C-on-O substitutional defect near the amorphous HfO2/amorphous InGa3Zn2O8 heterointerface, d_int = 6.8 Å (in a-InGa3Zn2O8, from interface #2)
functional: r2SCAN
remark: one site in one model; a metastable level in HSE06; the glass itself may hold the carrier; includes a wider rearrangement of the stack; the same calculation in HSE06 missed its lab check
+3/+2 trap level above the valence band edge of amorphous InGa3Zn2O8: 1.05 eV
+1/0 trap level above the valence band edge of amorphous InGa3Zn2O8: 1.37 eV
-1/-2 trap level above the valence band edge of amorphous InGa3Zn2O8: 1.69 eV

N-on-O substitutional defect near the amorphous Al2O3/amorphous InGa3Zn2O8 heterointerface, a-Al2O3 side, 1.8 Å from interface 1, local coordination 2 Al + 1 Ga
functional: HSE06
remark: one site in one model; this method missed its lab check
+1/0 trap level above the valence band edge of amorphous InGa3Zn2O8: 1.92 eV
trap level (+1/0) below E_C of a-InGa3Zn2O8: 0.94 eV
+1/0 trap level above the valence band edge of amorphous Al2O3: 1.63 eV
trap level (+1/0) below E_C of a-Al2O3: 3.81 eV
0/-1 trap level above the valence band edge of amorphous InGa3Zn2O8: 2.47 eV
trap level (0/-1) below E_C of a-InGa3Zn2O8: 0.39 eV